DFT results

Al2GaInLa [#63] / DFT-r2SCAN / volume 22 Å³ per atom